Computed values

With DFT-PBEsol, we obtain for Cl(i) in hexagonal gallium nitride (charge +1) an on-site spring constant k_min of chlorine in the most compliant direction of 3.7 eV/Å², an on-site force constant of Cl along the intermediate principal axis of 15.5 eV/Å² and an on-site force constant of Cl along the stiffest direction of 34.8 eV/Å².